Relaxed structures from a DFT study of these cases:
- a 2-atom Rh cluster on bare IrO2(110)
- a single Rh adatom on bare IrO2(110)
- a 3-atom Rh cluster on bare IrO2(110)
- a 4-atom Rh cluster on bare IrO2(110)
- a 5-atom Rh cluster on bare IrO2(110)
- a 6-atom Rh cluster on bare IrO2(110)

They can include metastable forms and reference structures, such as a clean host or a free molecule. Learned potentials proposed many of the starting structures, and made any amorphous part.

A slab (Ir36O72Rh4, net moment 1.6 μB), relaxed in PBEsol with the first 36 atoms held:
112
Lattice="11.395 0 0 -4.3741 10.5221 0 0 0 27.2" pbc="T T F"
O 0 0 2
O 8.767 1.754 2
O 6.139 3.507 2
O 3.51 5.261 2
O 0.882 7.015 2
O -1.746 8.768 2
O 2.398 0.748 3.21
Ir 4.383 0.877 3.21
Ir 10.081 0.877 3.21
O 6.369 1.006 3.21
O -0.23 2.501 3.21
Ir 1.755 2.63 3.21
Ir 7.453 2.63 3.21
O 3.741 2.76 3.21
O 8.536 4.255 3.21
Ir -0.873 4.384 3.21
Ir 4.824 4.384 3.21
O 1.112 4.514 3.21
O 5.908 6.008 3.21
Ir 2.196 6.138 3.21
Ir 7.894 6.138 3.21
O -1.516 6.267 3.21
O 3.28 7.762 3.21
Ir -0.432 7.892 3.21
Ir 5.266 7.892 3.21
O 7.251 8.021 3.21
O 0.652 9.516 3.21
Ir -3.06 9.645 3.21
Ir 2.638 9.645 3.21
O 4.623 9.775 3.21
O 0 0 4.419
O 8.767 1.754 4.419
O 6.139 3.507 4.419
O 3.51 5.261 4.419
O 0.882 7.015 4.419
O -1.746 8.768 4.419
O 4.515 1.071 5.137
O 1.884 2.828 5.137
O -0.769 4.575 5.134
O 8.024 6.351 5.141
O 5.412 8.094 5.141
O 2.774 9.815 5.134
Ir 5.742 0.046 6.332
O 2.021 0.183 6.297
Ir 3.105 1.808 6.346
O -0.607 1.931 6.299
Ir 0.466 3.566 6.332
O 8.154 3.689 6.294
Ir -2.165 5.319 6.349
O 5.531 5.443 6.292
O 2.904 7.192 6.293
Ir 3.996 8.812 6.348
O 0.27 8.95 6.299
Ir 0.034 0.048 6.372
O 6.824 1.676 6.42
Ir 8.803 1.805 6.366
O 4.193 3.438 6.395
Ir 6.174 3.561 6.365
O 1.556 5.191 6.42
Ir 3.546 5.314 6.365
O -1.072 6.938 6.438
Ir 0.915 7.068 6.365
Ir 6.614 7.066 6.359
O 7.698 8.692 6.443
Ir -1.715 8.818 6.372
O 5.072 10.442 6.439
O 4.442 0.881 7.548
O 1.738 2.688 7.548
O -0.947 4.297 7.549
O 2.585 9.543 7.549
O 7.84 6.065 7.584
O 5.218 7.813 7.584
O 0.029 0.067 8.331
O 8.834 1.852 8.327
O 6.241 3.636 8.325
O 3.591 5.406 8.323
O 0.947 7.115 8.326
O -1.697 8.821 8.33
O 3.811 2.863 9.143
O 2.461 0.844 9.177
Ir 4.43 0.991 9.499
Ir 1.845 2.72 9.499
Ir -0.811 4.5 9.469
Ir 4.891 4.484 9.515
Ir 7.955 6.25 9.526
Ir 5.346 7.991 9.525
Ir -2.992 9.748 9.522
Ir 2.72 9.747 9.469
Ir 10.138 0.999 9.566
O 6.454 1.087 9.575
O -0.173 2.63 9.632
Ir 7.536 2.719 9.563
O 1.155 4.625 9.575
Ir 2.245 6.25 9.561
O -1.459 6.37 9.609
O 3.357 7.868 9.648
Ir -0.341 7.991 9.565
O 0.748 9.617 9.63
O 4.696 9.866 9.611
O 8.604 4.367 9.651
O 5.979 6.114 9.723
O 7.316 8.118 9.697
O 8.822 1.84 10.737
O 0.94 7.098 10.735
O 0.178 0.263 10.773
O 6.094 3.447 10.765
O 3.473 5.208 10.765
O -1.573 9.025 10.772
Rh 3.437 0.206 11.744
Rh 1.483 1.543 11.745
Rh 4.791 2.174 11.736
Rh 2.841 3.508 11.731

A slab (Ir36O72Rh4, net moment 1.4 μB), relaxed in RPBE with the first 36 atoms held:
112
Lattice="11.395 0 0 -4.3741 10.5221 0 0 0 27.2" pbc="T T F"
O 0 0 2
O 8.767 1.754 2
O 6.139 3.507 2
O 3.51 5.261 2
O 0.882 7.015 2
O -1.746 8.768 2
O 2.398 0.748 3.21
Ir 4.383 0.877 3.21
Ir 10.081 0.877 3.21
O 6.369 1.006 3.21
O -0.23 2.501 3.21
Ir 1.755 2.63 3.21
Ir 7.453 2.63 3.21
O 3.741 2.76 3.21
O 8.536 4.255 3.21
Ir -0.873 4.384 3.21
Ir 4.824 4.384 3.21
O 1.112 4.514 3.21
O 5.908 6.008 3.21
Ir 2.196 6.138 3.21
Ir 7.894 6.138 3.21
O -1.516 6.267 3.21
O 3.28 7.762 3.21
Ir -0.432 7.892 3.21
Ir 5.266 7.892 3.21
O 7.251 8.021 3.21
O 0.652 9.516 3.21
Ir -3.06 9.645 3.21
Ir 2.638 9.645 3.21
O 4.623 9.775 3.21
O 0 0 4.419
O 8.767 1.754 4.419
O 6.139 3.507 4.419
O 3.51 5.261 4.419
O 0.882 7.015 4.419
O -1.746 8.768 4.419
O 4.243 0.675 5.186
O 1.617 2.444 5.18
O -1.016 4.188 5.184
O 7.761 5.926 5.184
O 5.159 7.701 5.177
O 2.501 9.44 5.174
O 1.486 5.079 6.349
O 7.63 8.582 6.344
O 4.998 10.34 6.341
O 6.741 1.569 6.359
Ir 3.033 1.706 6.427
Ir 8.729 1.703 6.433
O 4.118 3.321 6.355
Ir 0.397 3.461 6.431
Ir 6.102 3.455 6.446
Ir 3.475 5.207 6.431
Ir 9.171 5.21 6.443
O -1.141 6.83 6.354
Ir 0.846 6.961 6.431
Ir 6.553 6.957 6.434
Ir -1.782 8.715 6.433
Ir 3.922 8.718 6.412
Ir 1.292 10.473 6.427
Ir 6.985 10.467 6.431
O 1.948 0.08 6.508
O -0.678 1.833 6.518
O 8.087 3.587 6.528
O 5.463 5.339 6.525
O 2.838 7.092 6.498
O 0.205 8.845 6.484
O 4.368 0.893 7.693
O 1.809 2.738 7.68
O -0.824 4.468 7.707
O 7.941 6.208 7.713
O 5.333 7.985 7.678
O 2.69 9.665 7.655
O 8.705 1.655 8.441
O 3.434 5.141 8.441
O 0.796 6.856 8.438
O -1.867 8.624 8.439
O 6.923 10.389 8.439
O 6.064 3.404 8.465
O 0.564 9.406 9.35
Ir 1.665 2.53 9.629
Ir 5.203 7.782 9.641
O 2.308 0.659 9.688
Ir 4.318 0.748 9.716
Ir 9.997 0.76 9.733
O 6.318 0.864 9.677
O -0.315 2.396 9.717
Ir 7.397 2.498 9.718
Ir -0.962 4.278 9.68
Ir 4.737 4.295 9.734
Ir 2.146 6.022 9.732
Ir 7.827 6.031 9.695
O 3.23 7.636 9.689
Ir -0.508 7.786 9.679
Ir 2.539 9.515 9.692
Ir -3.156 9.563 9.725
O 3.638 2.664 9.844
O 8.454 4.148 9.795
O 5.846 5.91 9.771
O 1.025 4.409 9.867
O -1.588 6.157 9.921
O 7.18 7.915 9.867
O 4.534 9.652 9.86
O 8.707 1.66 10.931
O 3.457 5.192 10.947
O 6.97 10.46 10.933
O 5.997 3.274 11.008
O 0.912 7.1 10.985
O -1.721 8.797 10.985
Rh 1.624 8.828 11.928
Rh 4.915 1.855 11.983
Rh -0.509 10.07 12.031
Rh 5.923 0.22 13.428

A slab (Ir36O72Rh4, net moment 1 μB), relaxed in PBEsol with the first 36 atoms held:
112
Lattice="11.395 0 0 -4.3741 10.5221 0 0 0 27.2" pbc="T T F"
O 0 0 2
O 8.767 1.754 2
O 6.139 3.507 2
O 3.51 5.261 2
O 0.882 7.015 2
O -1.746 8.768 2
O 2.398 0.748 3.21
Ir 4.383 0.877 3.21
Ir 10.081 0.877 3.21
O 6.369 1.006 3.21
O -0.23 2.501 3.21
Ir 1.755 2.63 3.21
Ir 7.453 2.63 3.21
O 3.741 2.76 3.21
O 8.536 4.255 3.21
Ir -0.873 4.384 3.21
Ir 4.824 4.384 3.21
O 1.112 4.514 3.21
O 5.908 6.008 3.21
Ir 2.196 6.138 3.21
Ir 7.894 6.138 3.21
O -1.516 6.267 3.21
O 3.28 7.762 3.21
Ir -0.432 7.892 3.21
Ir 5.266 7.892 3.21
O 7.251 8.021 3.21
O 0.652 9.516 3.21
Ir -3.06 9.645 3.21
Ir 2.638 9.645 3.21
O 4.623 9.775 3.21
O 0 0 4.419
O 8.767 1.754 4.419
O 6.139 3.507 4.419
O 3.51 5.261 4.419
O 0.882 7.015 4.419
O -1.746 8.768 4.419
O 4.238 0.667 5.139
O 1.604 2.43 5.137
O -1.028 4.17 5.141
O 7.75 5.909 5.141
O 5.152 7.688 5.134
O 2.493 9.422 5.128
O 6.735 1.56 6.288
Ir 3.02 1.696 6.339
O 4.111 3.313 6.287
Ir 0.389 3.449 6.349
O 1.48 5.071 6.283
O -1.147 6.821 6.284
Ir 6.545 6.945 6.35
O 7.625 8.574 6.276
Ir 3.917 8.703 6.325
O 4.991 10.332 6.273
Ir 1.284 10.458 6.336
O 1.936 0.065 6.436
Ir 8.721 1.692 6.367
Ir 6.093 3.443 6.379
Ir 3.467 5.195 6.367
Ir 9.163 5.198 6.357
Ir 0.838 6.948 6.364
O 2.828 7.076 6.429
Ir -1.791 8.703 6.365
O 0.193 8.828 6.402
Ir 6.975 10.455 6.365
O -0.689 1.819 6.45
O 8.076 3.572 6.458
O 5.454 5.324 6.457
O 5.333 7.983 7.549
O 2.68 9.648 7.523
O 4.356 0.875 7.552
O 1.809 2.737 7.556
O -0.827 4.464 7.578
O 7.939 6.205 7.581
O 8.69 1.637 8.323
O 6.048 3.383 8.345
O 3.419 5.121 8.324
O 0.781 6.833 8.32
O -1.883 8.603 8.32
O 6.903 10.367 8.319
O 0.545 9.376 9.136
O 2.284 0.633 9.511
Ir 4.297 0.711 9.508
O 6.295 0.83 9.468
Ir 1.642 2.499 9.469
Ir 7.372 2.468 9.55
Ir -0.984 4.247 9.507
Ir 7.805 6 9.517
O 3.215 7.609 9.529
Ir -0.529 7.757 9.509
Ir 5.18 7.752 9.471
Ir 2.518 9.489 9.499
Ir 9.973 0.731 9.56
O -0.335 2.372 9.555
O 8.435 4.123 9.629
Ir 4.719 4.269 9.564
O 5.829 5.885 9.601
Ir 2.125 5.992 9.562
Ir -3.181 9.532 9.553
O 3.62 2.628 9.671
O 1.002 4.377 9.677
O -1.612 6.124 9.726
O 7.157 7.883 9.668
O 4.507 9.622 9.663
O 8.676 1.618 10.722
O 3.433 5.155 10.739
O 6.942 10.426 10.722
O 5.95 3.214 10.787
O 0.9 7.085 10.768
O -1.739 8.782 10.767
Rh 1.558 8.812 11.645
Rh 4.853 1.809 11.691
Rh -0.532 10.043 11.746
Rh 5.875 0.196 13.075

A slab (Ir36O72Rh5, net moment 0.9 μB), relaxed in r2SCAN+rVV10 with the first 36 atoms held:
113
Lattice="11.395 0 0 -4.3741 10.5221 0 0 0 27.2" pbc="T T F"
O 0 0 2
O 8.767 1.754 2
O 6.139 3.507 2
O 3.51 5.261 2
O 0.882 7.015 2
O -1.746 8.768 2
O 2.398 0.748 3.21
Ir 4.383 0.877 3.21
Ir 10.081 0.877 3.21
O 6.369 1.006 3.21
O -0.23 2.501 3.21
Ir 1.755 2.63 3.21
Ir 7.453 2.63 3.21
O 3.741 2.76 3.21
O 8.536 4.255 3.21
Ir -0.873 4.384 3.21
Ir 4.824 4.384 3.21
O 1.112 4.514 3.21
O 5.908 6.008 3.21
Ir 2.196 6.138 3.21
Ir 7.894 6.138 3.21
O -1.516 6.267 3.21
O 3.28 7.762 3.21
Ir -0.432 7.892 3.21
Ir 5.266 7.892 3.21
O 7.251 8.021 3.21
O 0.652 9.516 3.21
Ir -3.06 9.645 3.21
Ir 2.638 9.645 3.21
O 4.623 9.775 3.21
O 0 0 4.419
O 8.767 1.754 4.419
O 6.139 3.507 4.419
O 3.51 5.261 4.419
O 0.882 7.015 4.419
O -1.746 8.768 4.419
O 4.494 1.004 5.119
O 1.826 2.744 5.116
O -0.813 4.53 5.12
O 7.971 6.293 5.132
O 5.392 8.07 5.133
O 2.747 9.757 5.126
Ir 5.741 0.034 6.332
O 2.018 0.167 6.295
Ir 3.104 1.788 6.316
O -0.623 1.923 6.299
Ir 0.445 3.554 6.316
O 8.146 3.68 6.304
Ir -2.173 5.303 6.346
O 5.523 5.435 6.297
O 2.898 7.184 6.302
O 0.271 8.939 6.3
Ir 0.027 0.04 6.371
O 6.814 1.664 6.41
Ir 8.791 1.796 6.368
O 4.183 3.422 6.373
Ir 6.167 3.553 6.37
O 1.546 5.176 6.377
Ir 3.54 5.305 6.351
O -1.081 6.926 6.415
Ir 0.908 7.059 6.363
Ir 6.604 7.06 6.363
O 7.693 8.681 6.44
Ir -1.715 8.807 6.369
Ir 3.99 8.803 6.356
O 5.064 10.434 6.431
O 4.432 0.873 7.531
O 1.725 2.624 7.488
O -0.938 4.335 7.546
O 7.835 6.057 7.592
O 5.227 7.831 7.6
O 2.589 9.554 7.571
O 0.027 0.076 8.328
O 8.818 1.856 8.332
O 6.244 3.636 8.336
O 3.635 5.432 8.291
O 0.941 7.146 8.318
O -1.678 8.842 8.328
O 3.789 2.86 9.132
O 2.451 0.834 9.231
O 1.191 4.609 9.176
Ir 1.817 2.723 9.417
Ir 4.419 0.987 9.497
Ir 4.873 4.466 9.522
Ir 2.264 6.23 9.496
Ir 7.945 6.23 9.519
Ir 5.333 7.987 9.53
Ir -2.997 9.746 9.523
Ir 2.71 9.748 9.488
Ir 10.127 1.005 9.566
O 6.437 1.091 9.561
O -0.182 2.626 9.584
Ir 7.524 2.707 9.589
Ir -0.781 4.507 9.556
O -1.482 6.38 9.572
Ir -0.375 7.982 9.575
O 4.696 9.874 9.582
O 8.616 4.355 9.722
O 5.965 6.1 9.734
O 3.345 7.868 9.701
O 7.311 8.111 9.653
O 0.739 9.606 9.688
O 0.166 0.245 10.798
O 8.818 1.826 10.756
O 6.054 3.45 10.81
O 3.438 5.199 10.756
O 0.882 6.887 10.805
O -1.613 9.014 10.808
Rh 1.484 1.511 11.695
Rh 4.556 2.365 11.704
Rh 2.337 3.75 11.669
Rh 0.247 5.226 11.681
Rh 3.542 0.183 11.764

A slab (Ir36O72Rh5, net moment 2.3 μB), relaxed in r2SCAN+rVV10 with the first 36 atoms held:
113
Lattice="11.395 0 0 -4.3741 10.5221 0 0 0 27.2" pbc="T T F"
O 0 0 2
O 8.767 1.754 2
O 6.139 3.507 2
O 3.51 5.261 2
O 0.882 7.015 2
O -1.746 8.768 2
O 2.398 0.748 3.21
Ir 4.383 0.877 3.21
Ir 10.081 0.877 3.21
O 6.369 1.006 3.21
O -0.23 2.501 3.21
Ir 1.755 2.63 3.21
Ir 7.453 2.63 3.21
O 3.741 2.76 3.21
O 8.536 4.255 3.21
Ir -0.873 4.384 3.21
Ir 4.824 4.384 3.21
O 1.112 4.514 3.21
O 5.908 6.008 3.21
Ir 2.196 6.138 3.21
Ir 7.894 6.138 3.21
O -1.516 6.267 3.21
O 3.28 7.762 3.21
Ir -0.432 7.892 3.21
Ir 5.266 7.892 3.21
O 7.251 8.021 3.21
O 0.652 9.516 3.21
Ir -3.06 9.645 3.21
Ir 2.638 9.645 3.21
O 4.623 9.775 3.21
O 0 0 4.419
O 8.767 1.754 4.419
O 6.139 3.507 4.419
O 3.51 5.261 4.419
O 0.882 7.015 4.419
O -1.746 8.768 4.419
O 4.259 0.736 5.125
O 1.614 2.432 5.131
O -0.97 4.208 5.131
O 7.8 5.958 5.122
O 5.176 7.747 5.123
O 2.518 9.494 5.119
O 6.74 1.572 6.296
O 4.112 3.323 6.293
O 1.486 5.072 6.284
Ir 9.179 5.198 6.343
O -1.138 6.825 6.282
Ir 6.558 6.953 6.328
O 7.63 8.582 6.286
Ir 3.91 8.721 6.325
O 4.995 10.341 6.298
Ir 1.278 10.477 6.33
O 1.947 0.073 6.437
Ir 3.022 1.704 6.351
Ir 8.725 1.699 6.379
Ir 0.405 3.447 6.36
Ir 6.101 3.448 6.373
O 8.09 3.578 6.438
Ir 3.469 5.202 6.355
O 5.46 5.331 6.412
Ir 0.843 6.955 6.361
O 2.828 7.087 6.389
Ir -1.781 8.709 6.357
O 0.2 8.845 6.415
Ir 6.982 10.468 6.368
O -0.683 1.827 6.454
O 7.939 6.149 7.548
O 5.275 7.89 7.517
O 2.619 9.68 7.536
O 4.433 0.97 7.564
O 1.796 2.692 7.592
O -0.819 4.458 7.589
O 6.054 3.348 8.343
O 3.371 5.051 8.297
O 0.751 6.855 8.316
O -1.827 8.625 8.304
O 6.954 10.416 8.321
O 8.668 1.635 8.352
O 3.185 7.625 9.159
O 5.81 5.866 9.374
Ir 4.274 0.749 9.474
Ir 10.002 0.753 9.544
Ir 1.651 2.503 9.52
Ir -0.962 4.249 9.516
Ir 4.71 4.224 9.527
Ir 2.104 6.01 9.502
Ir 7.811 5.992 9.528
Ir 5.158 7.758 9.455
O 7.184 7.874 9.521
O 0.532 9.396 9.485
Ir -3.123 9.501 9.529
Ir 2.514 9.492 9.497
O 4.509 9.646 9.511
O 2.299 0.623 9.557
O -0.318 2.376 9.634
Ir 7.361 2.493 9.613
O 8.47 4.101 9.605
Ir -0.538 7.776 9.559
O 6.24 0.875 9.699
O 3.635 2.614 9.699
O 1.014 4.385 9.711
O -1.614 6.13 9.701
O -1.825 8.671 10.727
O 8.632 1.483 10.837
O 6.096 3.573 10.827
O 3.475 5.251 10.771
O 0.939 7.05 10.794
O 6.874 10.243 10.782
Rh 6.423 5.515 11.586
Rh 4.249 6.889 11.676
Rh 6.031 8.578 11.724
Rh 3.953 10.036 11.724
Rh 2.176 8.334 11.753

A slab (Ir36O72Rh5, net moment 1.9 μB), relaxed in r2SCAN+rVV10 with the first 36 atoms held:
113
Lattice="11.395 0 0 -4.3741 10.5221 0 0 0 27.2" pbc="T T F"
O 0 0 2
O 8.767 1.754 2
O 6.139 3.507 2
O 3.51 5.261 2
O 0.882 7.015 2
O -1.746 8.768 2
O 2.398 0.748 3.21
Ir 4.383 0.877 3.21
Ir 10.081 0.877 3.21
O 6.369 1.006 3.21
O -0.23 2.501 3.21
Ir 1.755 2.63 3.21
Ir 7.453 2.63 3.21
O 3.741 2.76 3.21
O 8.536 4.255 3.21
Ir -0.873 4.384 3.21
Ir 4.824 4.384 3.21
O 1.112 4.514 3.21
O 5.908 6.008 3.21
Ir 2.196 6.138 3.21
Ir 7.894 6.138 3.21
O -1.516 6.267 3.21
O 3.28 7.762 3.21
Ir -0.432 7.892 3.21
Ir 5.266 7.892 3.21
O 7.251 8.021 3.21
O 0.652 9.516 3.21
Ir -3.06 9.645 3.21
Ir 2.638 9.645 3.21
O 4.623 9.775 3.21
O 0 0 4.419
O 8.767 1.754 4.419
O 6.139 3.507 4.419
O 3.51 5.261 4.419
O 0.882 7.015 4.419
O -1.746 8.768 4.419
O 4.245 0.69 5.13
O 1.636 2.432 5.13
O -0.954 4.225 5.123
O 7.791 5.975 5.123
O 5.155 7.733 5.123
O 2.522 9.51 5.123
O 6.745 1.576 6.291
O 4.118 3.325 6.294
Ir 0.419 3.45 6.348
O 1.494 5.079 6.291
Ir 9.181 5.204 6.33
O -1.14 6.834 6.295
Ir 6.543 6.96 6.341
O 7.626 8.583 6.301
Ir 3.91 8.722 6.33
O 5.003 10.339 6.295
Ir 1.279 10.479 6.348
O 1.951 0.077 6.444
Ir 3.035 1.702 6.36
Ir 8.733 1.7 6.363
O -0.674 1.832 6.431
Ir 6.104 3.453 6.362
O 8.095 3.58 6.412
Ir 3.474 5.208 6.362
O 5.458 5.334 6.394
Ir 0.845 6.963 6.363
O 2.827 7.096 6.412
Ir -1.78 8.717 6.37
O 0.204 8.849 6.431
Ir 6.987 10.471 6.37
O 7.902 6.085 7.544
O 5.214 7.879 7.544
O 4.433 0.955 7.589
O 1.809 2.706 7.589
O -0.805 4.468 7.555
O 2.689 9.74 7.555
O 8.693 1.641 8.318
O 6.059 3.354 8.317
O 3.4 5.129 8.317
O 0.806 6.903 8.317
O -1.789 8.672 8.324
O 6.949 10.446 8.324
O 5.83 5.891 9.214
O 7.172 7.902 9.255
Ir 4.291 0.76 9.513
Ir 1.682 2.5 9.513
Ir -0.943 4.247 9.46
Ir 4.749 4.271 9.504
Ir 7.802 6.027 9.505
Ir 5.198 7.764 9.505
Ir -3.144 9.519 9.51
Ir 2.537 9.528 9.46
Ir 9.972 0.755 9.563
O 6.282 0.891 9.629
O -0.302 2.371 9.582
Ir 7.396 2.505 9.559
O 8.482 4.124 9.556
O 1.04 4.389 9.629
Ir 2.102 6.037 9.559
O -1.581 6.122 9.614
Ir -0.502 7.745 9.563
O 3.18 7.662 9.556
O 0.559 9.4 9.582
O 4.514 9.658 9.614
O 2.316 0.624 9.655
O 3.664 2.646 9.687
O 8.696 1.651 10.739
O 0.815 6.91 10.739
O 6.154 3.558 10.781
O 3.552 5.294 10.781
O -1.945 8.498 10.789
O 6.847 10.234 10.789
Rh 6.818 5.199 11.78
Rh 4.811 6.538 11.78
Rh 8.191 7.25 11.793
Rh 6.179 8.593 11.793
Rh 6.499 6.893 13.621

A slab (Ir36O72Rh5, net moment 2.3 μB), relaxed in RPBE with the first 36 atoms held:
113
Lattice="11.395 0 0 -4.3741 10.5221 0 0 0 27.2" pbc="T T F"
O 0 0 2
O 8.767 1.754 2
O 6.139 3.507 2
O 3.51 5.261 2
O 0.882 7.015 2
O -1.746 8.768 2
O 2.398 0.748 3.21
Ir 4.383 0.877 3.21
Ir 10.081 0.877 3.21
O 6.369 1.006 3.21
O -0.23 2.501 3.21
Ir 1.755 2.63 3.21
Ir 7.453 2.63 3.21
O 3.741 2.76 3.21
O 8.536 4.255 3.21
Ir -0.873 4.384 3.21
Ir 4.824 4.384 3.21
O 1.112 4.514 3.21
O 5.908 6.008 3.21
Ir 2.196 6.138 3.21
Ir 7.894 6.138 3.21
O -1.516 6.267 3.21
O 3.28 7.762 3.21
Ir -0.432 7.892 3.21
Ir 5.266 7.892 3.21
O 7.251 8.021 3.21
O 0.652 9.516 3.21
Ir -3.06 9.645 3.21
Ir 2.638 9.645 3.21
O 4.623 9.775 3.21
O 0 0 4.419
O 8.767 1.754 4.419
O 6.139 3.507 4.419
O 3.51 5.261 4.419
O 0.882 7.015 4.419
O -1.746 8.768 4.419
O 4.253 0.718 5.182
O 1.622 2.439 5.188
O -0.976 4.202 5.188
O 7.789 5.941 5.175
O 5.149 7.717 5.179
O 2.499 9.466 5.182
O 6.742 1.572 6.359
Ir 3.025 1.71 6.443
Ir 8.73 1.708 6.436
O 4.115 3.325 6.363
Ir 0.41 3.454 6.449
Ir 6.107 3.455 6.433
O 1.489 5.077 6.355
Ir 3.475 5.21 6.419
Ir 9.185 5.213 6.434
O -1.134 6.832 6.358
Ir 0.849 6.962 6.438
Ir 6.569 6.961 6.412
O 7.635 8.587 6.353
Ir -1.776 8.718 6.433
Ir 3.911 8.729 6.42
O 4.995 10.345 6.358
Ir 1.278 10.48 6.427
Ir 6.987 10.474 6.437
O 1.952 0.082 6.516
O -0.677 1.835 6.524
O 8.096 3.591 6.502
O 5.469 5.339 6.474
O 2.833 7.094 6.471
O 0.204 8.851 6.502
O 5.303 7.905 7.633
O 4.422 0.959 7.701
O 1.786 2.683 7.726
O -0.818 4.455 7.718
O 7.955 6.179 7.673
O 2.59 9.661 7.682
O 6.07 3.361 8.448
O 3.375 5.075 8.414
O 6.99 10.449 8.446
O 8.694 1.677 8.454
O 0.766 6.87 8.458
O -1.801 8.659 8.456
O 3.227 7.656 9.305
O 5.82 5.904 9.369
O 4.567 9.687 9.44
Ir 5.201 7.797 9.614
Ir 4.308 0.767 9.67
Ir 10.016 0.778 9.692
Ir 1.683 2.528 9.717
Ir -0.932 4.286 9.705
Ir 4.747 4.281 9.672
Ir 2.139 6.04 9.692
Ir -3.108 9.515 9.733
Ir 2.596 9.525 9.71
O 2.325 0.643 9.78
Ir 7.389 2.529 9.755
O 8.492 4.133 9.77
Ir 7.792 6.002 9.754
Ir -0.515 7.8 9.763
O 7.201 7.891 9.777
O 0.58 9.419 9.766
O 6.273 0.909 9.909
O -0.295 2.406 9.852
O 3.671 2.644 9.914
O 1.047 4.41 9.949
O -1.608 6.155 9.931
O 3.556 5.289 10.95
O 8.633 1.505 11.014
O 6.12 3.624 11.03
O 0.926 7.025 11.007
O -1.805 8.688 10.963
O 6.881 10.3 10.989
Rh 6.744 5.311 11.949
Rh 4.654 6.803 11.907
Rh 2.43 8.084 11.961
Rh 5.597 9.056 11.995
Rh 3.512 10.272 12.051

A slab (Ir36O72Rh5, net moment 1.3 μB), relaxed in PBEsol with the first 36 atoms held:
113
Lattice="11.395 0 0 -4.3741 10.5221 0 0 0 27.2" pbc="T T F"
O 0 0 2
O 8.767 1.754 2
O 6.139 3.507 2
O 3.51 5.261 2
O 0.882 7.015 2
O -1.746 8.768 2
O 2.398 0.748 3.21
Ir 4.383 0.877 3.21
Ir 10.081 0.877 3.21
O 6.369 1.006 3.21
O -0.23 2.501 3.21
Ir 1.755 2.63 3.21
Ir 7.453 2.63 3.21
O 3.741 2.76 3.21
O 8.536 4.255 3.21
Ir -0.873 4.384 3.21
Ir 4.824 4.384 3.21
O 1.112 4.514 3.21
O 5.908 6.008 3.21
Ir 2.196 6.138 3.21
Ir 7.894 6.138 3.21
O -1.516 6.267 3.21
O 3.28 7.762 3.21
Ir -0.432 7.892 3.21
Ir 5.266 7.892 3.21
O 7.251 8.021 3.21
O 0.652 9.516 3.21
Ir -3.06 9.645 3.21
Ir 2.638 9.645 3.21
O 4.623 9.775 3.21
O 0 0 4.419
O 8.767 1.754 4.419
O 6.139 3.507 4.419
O 3.51 5.261 4.419
O 0.882 7.015 4.419
O -1.746 8.768 4.419
O 4.242 0.709 5.138
O 1.609 2.422 5.144
O -0.982 4.192 5.145
O 7.787 5.927 5.133
O 5.148 7.707 5.131
O 2.49 9.458 5.134
O 6.739 1.565 6.297
O 4.112 3.32 6.299
O 1.486 5.07 6.288
O -1.138 6.826 6.293
Ir 6.564 6.948 6.324
O 7.631 8.581 6.289
Ir 3.904 8.716 6.327
O 4.99 10.337 6.287
Ir 1.266 10.47 6.338
O 1.943 0.07 6.446
Ir 3.019 1.702 6.358
Ir 8.723 1.696 6.374
Ir 0.403 3.444 6.366
Ir 6.103 3.444 6.371
O 8.089 3.576 6.436
Ir 3.47 5.2 6.355
Ir 9.182 5.199 6.351
O 5.461 5.324 6.399
Ir 0.843 6.952 6.371
O 2.824 7.08 6.387
Ir -1.783 8.708 6.367
O 0.194 8.838 6.428
Ir 6.98 10.465 6.371
O -0.686 1.822 6.453
O 5.291 7.884 7.495
O 2.571 9.637 7.547
O 4.419 0.957 7.57
O 1.787 2.683 7.596
O -0.817 4.454 7.591
O 7.948 6.166 7.552
O 8.681 1.657 8.342
O 6.067 3.345 8.337
O 3.365 5.064 8.3
O 0.756 6.854 8.338
O -1.812 8.642 8.333
O 6.981 10.437 8.328
O 3.218 7.629 9.082
O 5.802 5.885 9.176
O 4.552 9.662 9.197
Ir 5.183 7.776 9.421
Ir 4.294 0.74 9.496
Ir 10.002 0.752 9.531
Ir 1.665 2.503 9.541
Ir -0.953 4.26 9.533
Ir 4.73 4.252 9.506
Ir 2.121 6.017 9.528
Ir 2.586 9.492 9.512
O 2.312 0.625 9.609
Ir 7.375 2.5 9.6
O 8.479 4.11 9.621
Ir 7.773 5.981 9.565
Ir -0.533 7.776 9.588
O 7.185 7.869 9.58
O 0.566 9.396 9.584
Ir -3.122 9.495 9.56
O 6.257 0.872 9.721
O -0.308 2.388 9.693
O 3.652 2.615 9.717
O -1.632 6.129 9.734
O 1.026 4.382 9.754
O 3.546 5.274 10.737
O -1.822 8.665 10.75
O 8.589 1.426 10.807
O 6.109 3.605 10.815
O 0.901 7.01 10.791
O 6.861 10.25 10.774
Rh 2.436 8.021 11.643
Rh 6.636 5.319 11.676
Rh 4.606 6.777 11.654
Rh 5.565 8.999 11.678
Rh 3.525 10.191 11.757
